DFT results

According to DFT (PBEsol), Mo2InGaO8 (space group Imm2) has an E_mix (ref. MoGaO₄ and MoInO₄, both I41md) of 9.648 meV/atom, a ν_H of 0.335, an isotropic aggregate V_P of 7.070 km s⁻¹, a v_t (polycrystal) of 3.519 km s⁻¹ and an elastic-constant Debye temperature T_D of 524.4 K.